First-principles data

SnPbGe₂Se₄ (Pm, #6)
functional: r²SCAN+rVV10
remark: doubtful: the cell and its end members may not have kept one structure
excess enthalpy over a mechanical mixture of Pmn21 SnGeSe₂ and Pmn21 PbGeSe₂: -6.481 meV/atom